Simulation summary

Al2 Sc1 Zn1 (space group Ama2) was studied in r²SCAN, where its imaginary part of the dielectric constant due to interband transitions at 3 eV equals 18 and its imaginary part of the dielectric constant due to interband transitions at 5 eV equals 11.
Cs4 O4 Pb1 (space group P21/c) was studied in r²SCAN+rVV10, where its number of electrons in occupied 2p states per O atom equals 5.1 and its oxygen 2p band centre (filled states only, valence band top at zero) equals -0.76 eV.
Al1 H8 N4 Rb1 (space group P4/n) was studied in r²SCAN+rVV10, where its in-plane (ab) electron effective mass equals 0.41 mₑ and its electron effective mass along c equals 0.48 mₑ.
Within r²SCAN, CrB-type NiB is found to have an imaginary part of the dielectric constant due to interband transitions at 3 eV of 11 and an imaginary part of the dielectric constant due to interband transitions at 5 eV of 7.7.
Ag1 S2 Sc4 (space group Cmcm) was studied in r²SCAN, where its product of resistivity and electron mean free path along the least favourable axis equals 50.4 ×10⁻¹⁶ Ω m².
Mo1 Pt1 Rh1 V1 (space group Pmmm) was studied in r²SCAN, where its partial DOS of V 3d states at EF per eV and V atom equals 0.74, its partial DOS of Mo 4d states at EF per eV and Mo atom equals 0.64, its partial DOS of Rh 4d states at EF per eV and Rh atom equals 0.30 and its partial DOS of Pt 5d states at EF per eV and Pt atom equals 0.19.
Li4Pb3O8 (space group R-3m) was studied in r²SCAN, where its heat of formation equals -1.41 eV/atom.
cubic SrCl2 was studied in r²SCAN+rVV10, where its energy separation between the two highest valence bands equals 0.23 eV.
Mn2 Pd1 S4 (space group Fd-3m) was studied in r²SCAN + spin-orbit coupling, where its orbital magnetic moment of manganese with spins along the a axis equals -0.002 μ_B and its orbital magnetic moment of palladium with spins along the a axis equals 0.062 μ_B.
Within r²SCAN, Ga1 Mg14 Zn1 (space group P-6m2) is found to have a Fermi-level density of states of 0.36 per eV per atom.
Within r²SCAN+U, Am1 Ba2 Co1 Cu2 O7 (space group Pmmm) (remark: One compound that might be among its lowest competing phases, Cu5Co19O32 (structure by analogy, space group R3m, with 56 atoms in its primitive cell), went uncalculated, so the energy above the hull may be too low) is found to have an E_hull of 47 meV/atom.
Within r²SCAN, double perovskite Sr2YOsO6 is found to have an E_hull of 0.0 meV/atom, an E_coh per atom of 6.04 eV/atom, a density of 6.63 g/cm^3 and a heat of formation with spin-orbit effects included of -2.755 eV/atom.
TlLaSeS (space group R3m) was studied in r²SCAN+rVV10, where its effective hole mass parallel to the ab plane equals 0.55 mₑ and its hole effective mass along c equals 0.28 mₑ.
Au1 Ba2 Sb3 (space group Fmmm) was studied in HSE, where its calculated energy band gap equals 0.00 eV.
Al3 Ge2 O14 Sb1 Sr3 (space group P321) was studied in r²SCAN, where its in-plane (ab) electron effective mass equals 0.45 mₑ and its electron effective mass along c equals 0.44 mₑ.
Al1 La8 Mg2 (space group C2/m) was studied in r²SCAN, where its partial DOS of La 5d states at EF per eV and La atom equals 1.02, its partial DOS of La 4f states at EF per eV and La atom equals 0.11 and its partial DOS of Al 3p states at EF per eV and Al atom equals 0.47.
Within r²SCAN, Ca2 O6 Re1 Ti1 (space group P21/m) is found to have an antiferromagnetic-to-paramagnetic transition temperature of 400 K, a mean-field critical temperature of 809 K, a paramagnetic Curie–Weiss temperature of -749 K, a magnon bandwidth of 183 meV, a maximum magnon velocity of 100 km s⁻¹ and a velocity of the slowest spin waves of 33 km s⁻¹.
As1 Br3 Ca6 N2 (space group C2/m) was studied in r²SCAN, where its electron effective mass along a direction 9° from [10−1] equals 0.60 mₑ, its electron effective mass along a direction 4° from [101] equals 0.68 mₑ and its me* along b equals 0.73 mₑ.
Within r²SCAN, Al2 Mn1 Nb1 (space group P4/mmm) is found to have a hyperbolic spectral bandwidth Δ(ħω) of 0.00 eV and an interband ε2 averaged over 800–2500 nm of 37.
Within r²SCAN, O1 Sc6 (space group Pnma) is found to have a number of electrons outside the atoms per formula unit of 0.21.
Within r²SCAN+rVV10, Al2 Mg1 Se4 (space group R-3m) is found to have a conduction-band effective mass of 0.21 mₑ.
Within r²SCAN, Mg4PdAg2Au (space group R-3m) is found to have a wavelength of the dip in R(λ) of 570 nm and a dip reflectivity R_dip of 69 %.
Within r²SCAN+U+rVV10, Cl10 K4 O1 W2 (space group I4/mmm) is found to have an effective hole mass parallel to the ab plane of 3.8 mₑ and a hole effective mass along c of 0.64 mₑ.
Within r²SCAN, Ga3 La2 Pd4 Zn1 (space group P-4m2) is found to have a Bader partial charge averaged over La sites of 1.60 e, a Bader partial charge averaged over Pd sites of -0.94 e, a Bader partial charge averaged over Zn sites of 0.13 e and a Bader partial charge averaged over Ga sites of 0.14 e.